CsCl-type CaCd
functional: r2SCAN
Cd 4d orbital occupancy per atom: 10
band center ε_4d − EF of occupied Cd states: -8.92 eV

Sc2CBr2 (R-3m)
functional: r2SCAN+rVV10
Sc 3d orbital occupancy per atom: 1.7
C 2p orbital occupancy per atom: 3.6
band center ε_2p − E_VBM of occupied C states: -1.02 eV
Br 4p orbital occupancy per atom: 5.4
band center ε_4p − E_VBM of occupied Br states: -3.24 eV

BrF5Rb6 (#12)
functional: r2SCAN+rVV10
Rb 4p orbital occupancy per atom: 6.0
band center ε_4p − E_VBM of occupied Rb states: -8.16 eV
Br 4p orbital occupancy per atom: 5.8
band center ε_4p − E_VBM of occupied Br states: -0.13 eV
F 2p orbital occupancy per atom: 5.8
band center ε_2p − E_VBM of occupied F states: -0.94 eV

Mn3O16P4Sb (#8)
functional: r2SCAN+U
Mn 3d orbital occupancy per atom: 5.0
band center ε_3d − E_VBM of occupied Mn states: -3.98 eV
Sb 5s orbital occupancy per atom: 1.3
band center ε_5s − E_VBM of occupied Sb states: -8.15 eV
Sb 5p orbital occupancy per atom: 1.2
band center ε_5p − E_VBM of occupied Sb states: -7.24 eV